DFT results

Cl6 Cu2 Fe1 K1 (P-1, triclinic)
functional: r²SCAN+U+rVV10
formation energy: -1.14 eV/atom

C28H16Cu2F8N2O10 (P-1, triclinic)
functional: r²SCAN+rVV10
formation energy: -0.56 eV/atom